Simulation summary

gaseous CFCl3 by PBE0-D3(BJ) → d(C-F), centre to ligand 1.334 Å, d(C-Cl), centre to ligand 1.760 Å, IAO net atomic charge on the central carbon atom 0.30 e, atoms-in-molecules (AIM) charge of the central C atom 1.03 e
gaseous CFBrI2⁻, doublet, anion of: bromofluorodiiodomethane by ωB97X-D3(BJ) → C–F distance 1.344 Å, C–Br distance 1.974 Å, min. C-I distance (centre to ligand) 2.203 Å, longest C–I distance from the central atom to a ligand 2.633 Å, ∠Br–C–F 107 deg, smallest Br–C–I bond angle 109 deg
gaseous CF2Cl2 by PBE0-D3(BJ) → d(C-F), centre to ligand 1.327 Å, d(C-Cl), centre to ligand 1.758 Å, IAO net atomic charge on the central carbon atom 0.59 e, atoms-in-molecules (AIM) charge of the central C atom 1.56 e
gaseous CFClBr, name: bromochlorofluoromethyl radical by ωB97X-D3(BJ) → C–F distance 1.327 Å, C–Cl distance 1.706 Å, C–Br distance 1.874 Å, ∠Br–C–Cl 118 deg, ∠Br–C–F 114 deg, ∠Cl–C–F 113 deg
gaseous CF2Cl, name: chlorodifluoromethyl radical by ωB97X-D3(BJ) → r(C-F) (center to ligand) 1.322 Å, C–Cl distance 1.721 Å, ∠Cl–C–F 114 deg, F–C–F valence angle 110 deg
gaseous CF2, name: difluorocarbene by ωB97X-D3(BJ) → r(C-F) (center to ligand) 1.303 Å, F–C–F valence angle 105 deg
gaseous CF3Cl by PBE0-D3(BJ) → d(C-F), centre to ligand 1.322 Å, d(C-Cl), centre to ligand 1.755 Å, IAO net atomic charge on the central carbon atom 0.87 e, atoms-in-molecules (AIM) charge of the central C atom 2.08 e
gaseous CFI⁺, doublet, cation of: fluoroiodomethylene by ωB97X-D3(BJ) → C–F distance 1.232 Å, C–I distance 1.962 Å, ∠F–C–I 131 deg